Calculated properties

According to r2SCAN ΔSCF on r2SCAN+rVV10 geometries, a surface Ti atom (bonded to 5 N, and to O of the adsorbate; 0.1 Å below the adsorbate-free surface's top heavy atom) beside intact adsorbed EtOH on bare TiN(100) (coverage 0.86 per nm²) (remark: its lab check passed, but had no case like this; its calibration, in a metal, may not carry over) has a Ti 2p3/2 core-level binding energy (CLBE, Fermi-level reference, aligned to one measured peak) of 454.89 eV.